Calculated properties

Nd1 O32 Zr15 (space group No. 1) was studied in PBE0, where its formation energy equals -3.53 eV/atom.

ordered MgSe0.2S0.8 (space group No. 166) was studied in r²SCAN+rVV10, where its volume equals 18.0 Å³/atom.

the C3 Mg1 Zr4(0001) surface (space group No. 166) was studied in the study of adsorption in HSE06 (starting from r²SCAN's structures), where its adsorption energy of H by HSE06 equals -1.51 eV, its adsorption energy of S by HSE06 equals -3.99 eV and its adsorption energy of H less that of S by HSE06 equals 2.48 eV.

Within HSE06 hybrid DFT, In2 Pb1 S4 (space group No. 12) is found to have a theoretical least direct gap of 2.18 eV.

Within r²SCAN+rVV10, full-Heusler Ru2VGe is found to have a volume of 13.3 Å³/atom.

the Cu1 S2 Zn1(100) surface (space group No. 122) was studied in r2SCAN meta-GGA, where its work function equals 5.50 eV.

Within G0W0 with spin-orbit coupling, Bi1 Cl1 F3 K1 (space group No. 61) is found to have a theoretical band gap of 6.67 eV.

ordered Mg0.5Cd0.25Zn0.25Te (space group No. 121) was studied in r²SCAN+rVV10, where its density equals 4.71 g/cm³, its energy above competing phases equals 9 meV/atom and its cohesive energy equals 2.84 eV/atom.

Within band alignment (HSE06, as a correction to r²SCAN+rVV10), the (001) surface of Sr2CuTeO6 (space group I4/m) (against: InP) is found to have a barrier for electrons from InP by HSE06 of 2.68 eV, a barrier for holes from InP by HSE06 of -0.98 eV and a limiting barrier from InP by HSE06 of -0.98 eV.

Within r²SCAN+rVV10, Te3 Zr1 (space group No. 11) is found to have a shear modulus of 19 GPa and a Young's modulus of 48 GPa.

Within r²SCAN+rVV10, CaNbO3 (space group Pnma) is found to have a formation energy of -3.12 eV/atom.

Within r²SCAN+rVV10, against HSE06's band edges, interstitial H in CO2 (space group P42/mnm) is found to have a defect's deepest level, from the nearer band edge of 3.86 eV, a defect's donor level, below the conduction-band bottom of 4.57 eV, a defect's acceptor level, above the valence-band top of 5.19 eV and a formation energy of interstitial H⁺ at the valence-band top of -1.24 eV.

N3 Sc1 Zr2 (space group No. 71) was studied in r²SCAN+rVV10, where its formation energy equals -2.13 eV/atom.

Within DFT (PBEsol), Ti2CdC (space group P63/mmc) is found to have a shear modulus of 65 GPa and a Young's modulus of 166 GPa.

Within r2SCAN meta-GGA, the Al7 Cu16 Er6(110) surface (space group No. 225) is found to have a surface energy of 1.54 J/m2.

A neutral missing oxygen atom in Ga1 O3 Sc1 (space group No. 185) (μ_O at the O-rich limit) was studied in r2SCAN meta-GGA, where its formation energy equals 4.76 eV.

Within r2SCAN meta-GGA, a dilute O solute in C4 Hf5 Ta1 (space group No. 12) is found to have a heat of solution of O on C's site of -5.34 eV, a heat of solution of O on C's site at saturation of 0.34 eV and a change of volume by one atom of O on C's site of -0.4 Å³.

Se3 Si1 Tl2 (space group No. 2) was studied in r2SCAN meta-GGA, where its density equals 6.21 g/cm³, its energy above competing phases equals -8 meV/atom and its cohesive energy equals 3.31 eV/atom. As measured, Se3 Si1 Tl2 (P-1) has a density of 6.49 g/cm³ (triclinic, X-ray density).

Within r2SCAN meta-GGA, omega-Zr (space group No. 191) is found to have a density of 6.55 g/cm³, an energy above competing phases of 0 meV/atom, a cohesive energy of 5.69 eV/atom and a states at Fermi level of 0.87 per eV per atom. As measured, Zr (P6/mmm) has a density of 6.59 g/cm³ (ω). As measured, Zr (P63/mmc) has a cohesive energy of 6.25 eV per atom (tabulated as surface binding energy, taken equal to cohesive energy).

the B3 Ir2(10-10) surface (space group No. 194) was studied in the study of adsorption in HSE06+D4 (starting from r²SCAN's structures), where its adsorption energy of H by HSE06+D4 equals -0.19 eV.

F4 K2 Pd1 (space group No. 12) was studied in HSE06 hybrid DFT, where its theoretical least direct gap equals 4.46 eV and its theoretical band gap with spin-orbit coupling equals 4.29 eV.

Within r²SCAN, against HSE06's band edges, interstitial Zn in CaSi2O5 (space group P-1) is found to have a defect's donor level, below the conduction-band bottom of 2.53 eV and a defect's deepest level, from the nearer band edge of 2.63 eV.

Sr2CuF6 (space group Cmce) was studied in HSE06 hybrid DFT, where its theoretical band gap equals 4.52 eV.

Pd3 Se8 (space group No. 148) was studied in r2SCAN meta-GGA, where its shear modulus equals 12 GPa and its Young's modulus equals 35 GPa.